Simulation summary

r²SCAN gives ordered CuInSe1.5S0.5 (C2) a magnetic moment per atom of 0.0 μ_B/atom.
r²SCAN predicts that KBa4Be4Nb2O6(BO3)4ICl2 (P42nm) has a formation enthalpy of -2.8 eV atom⁻¹.
r²SCAN predicts that Sr2CaLaIr (P4/mmm) has a computed electronic band gap of 0.0 eV.
r²SCAN with the coupling to phonons predicts that Mg2TiN2 (P-3m1) (spin-orbit: if heavy) has a linear specific heat coefficient γel (r2SCAN, incl. any SOC correction) of 5.30 mJ/(mol K²).